r²SCAN+rVV10 and r²SCAN run on MgCdSn2As4 in I-4 finished: maximum thickness-shear electromechanical coupling coefficient k² = 0.1 %, maximum effective transverse piezoelectric stress constant of a clamped thin film = 0.08 C m⁻², highest piezoelectric harvester figure of merit = 0 GPa
DFT-r2SCAN run on monoclinic BaSi₇N₁₀ in #7 finished: max. EO coefficient r_ij = 0.53 pm/V, largest product of the cubed refractive index and the Pockels coefficient = 4.36 pm/V, maximum electro-optic figure of merit n³r/ε (ε along the field) = 0.37 pm/V
r²SCAN+U run on rhombohedral Pt₃NiCaO₈ in #166 finished: vibrational contribution to the free energy at 50 K = 71 meV per atom, vibrational contribution to the free energy at 100 K = 70 meV per atom, vibrational contribution to the free energy at 200 K = 62 meV per atom, vibrational contribution to the free energy at 298 K = 47 meV per atom, vibrational contribution to the free energy at 600 K = -34 meV per atom, vibrational contribution to the free energy at 1000 K = -195 meV per atom
HSE06+SOC run on SrCu4As2 in R-3m, electrons finished: S (900 K, doping 1e+18 cm⁻³) = -21 μV/K, S (900 K, doping 1e+19 cm⁻³) = -21 μV/K, S (900 K, doping 1e+20 cm⁻³) = -22 μV/K, S (900 K, doping 1e+21 cm⁻³) = -27 μV/K